DFT results

ZnAlSbTe (Pmn2₁) was studied in r²SCAN+rVV10, where its mass density equals 4.95 g/cm3, its decomposition energy (negative if stable) equals 9 meV atom⁻¹ and its E_coh equals 3.06 eV per atom.

Experiment gives Sn3(PO4)2 (amorphous) a density of 3.823 g/cm³ (290 K). Within r²SCAN+rVV10, tin(II) phosphate (P2₁/c) is found to have a mass density of 4.48 g/cm3, a decomposition energy (negative if stable) of 43 meV atom⁻¹ and an E_coh of 5.08 eV per atom.

Within r2SCAN meta-GGA, RbThTeF₃ (P3m1) is found to have a mass density of 6.39 g/cm3, a decomposition energy (negative if stable) of 42 meV atom⁻¹ and an E_coh of 5.23 eV per atom.

Within r2SCAN meta-GGA, GeF3 (P21/c) is found to have a mass density of 3.65 g/cm3, a decomposition energy (negative if stable) of 10 meV atom⁻¹ and an E_coh of 4.05 eV per atom.

YReC (C2/m) was studied in r²SCAN+rVV10, where its mass density equals 10.18 g/cm3, its E_coh equals 6.85 eV per atom and its D(EF) equals 0.647 per eV per atom.

α-CaAlF5 (C2/c) was studied in r2SCAN meta-GGA, where its mass density equals 2.95 g/cm3, its decomposition energy (negative if stable) equals 5 meV atom⁻¹ and its E_coh equals 5.46 eV per atom.

ordered Mg₁.₅Cd₁.₅O (P3̄m1) was studied in r2SCAN meta-GGA, where its mass density equals 6.05 g/cm3, its E_coh equals 3.10 eV per atom and its D(EF) equals 0.177 per eV per atom.

Within r2SCAN meta-GGA, MgTiB4 (P6/mmm) is found to have a mass density of 3.52 g/cm3, an E_coh of 5.82 eV per atom and a D(EF) of 0.129 per eV per atom.

Within r²SCAN+D4, LuHgSI (Pmmn) is found to have a mass density of 6.56 g/cm3 and a decomposition energy (negative if stable) of 50 meV atom⁻¹.

AgInSn₂S₄ (C2/m) was studied in r²SCAN+rVV10, where its mass density equals 5.36 g/cm3, its decomposition energy (negative if stable) equals 64 meV atom⁻¹ and its E_coh equals 3.62 eV per atom.

Within r2SCAN meta-GGA, Ba2Rh5B4 (Fmmm) is found to have a mass density of 8.35 g/cm3, a decomposition energy (negative if stable) of 6 meV atom⁻¹, an E_coh of 5.63 eV per atom and a D(EF) of 0.44 per eV per atom.

Sr2Ti2O5 (P4/mmm) was studied in DFT (PBEsol), where its mass density equals 4.99 g/cm3 and its D(EF) equals 0.37 per eV per atom.

Within r2SCAN meta-GGA, Na₁₁Te₄F₃ (Imm2) is found to have a mass density of 3.09 g/cm3, a decomposition energy (negative if stable) of 102 meV atom⁻¹ and an E_coh of 2.94 eV per atom.

Within r²SCAN+rVV10, K₃Li₂Th₃P₄ (R3̄m) is found to have a mass density of 4.20 g/cm3, an E_coh of 4.29 eV per atom and a D(EF) of 0.518 per eV per atom.

BaSn2P2 (R-3m) was studied in r2SCAN meta-GGA, where its mass density equals 5.20 g/cm3, its decomposition energy (negative if stable) equals 25 meV atom⁻¹ and its E_coh equals 3.65 eV per atom.

Within r2SCAN meta-GGA, Na₂BeSb (R3̄m) is found to have a mass density of 2.24 g/cm3 and a decomposition energy (negative if stable) of 302 meV atom⁻¹.

Cu3NbS4 (I-42m) was studied in r2SCAN meta-GGA, where its mass density equals 4.58 g/cm3 and its E_coh equals 4.40 eV per atom.

Within r²SCAN+rVV10, β-Ta2H (C222) is found to have a mass density of 15.71 g/cm3, a decomposition energy (negative if stable) of -18 meV atom⁻¹, an E_coh of 6.54 eV per atom and a D(EF) of 0.47 per eV per atom.

K₂NiH₂ (Fdd2) was studied in r2SCAN meta-GGA, where its mass density equals 2.08 g/cm3, its decomposition energy (negative if stable) equals 251 meV atom⁻¹ and its E_coh equals 2.19 eV per atom.

Experiment gives Sr5(PO4)3F (P63/m) a density of 4.132 g/cm³ (hexagonal, calculated from X-ray cell). strontium fluorapatite (Sr₅(PO₄)₃F) was studied in r2SCAN meta-GGA, where its mass density equals 4.12 g/cm3, its decomposition energy (negative if stable) equals -24 meV atom⁻¹ and its E_coh equals 5.84 eV per atom.

Within r2SCAN meta-GGA, ScCoSn (Pnma) is found to have a mass density of 6.65 g/cm3, an E_coh of 4.46 eV per atom and a D(EF) of 0.318 per eV per atom.

Within r²SCAN+rVV10, Na5Li2P5O16 (Cc) is found to have a mass density of 2.53 g/cm3 and an E_coh of 5.02 eV per atom.

MnP-type platinum monogermanide (Pnma) was studied in r2SCAN meta-GGA, where its mass density equals 13.54 g/cm3, its decomposition energy (negative if stable) equals -32 meV atom⁻¹, its E_coh equals 5.25 eV per atom and its D(EF) equals 0.24 per eV per atom.

Within r²SCAN+rVV10, ZnSe₆ (C2) is found to have a mass density of 5.26 g/cm3 and an E_coh of 2.71 eV per atom.